{"compound": "Si at the (10-11)[1-210] symmetric tilt grain boundary in hcp Ru", "system": "1.52 solute atoms per nm²", "method": "RPBE", "remark": "the same calculation in r2SCAN missed its lab check", "energy change on moving the solute from its most stable bulk Ru site to the most stable segregation site (negative if bound) [eV]": -0.78}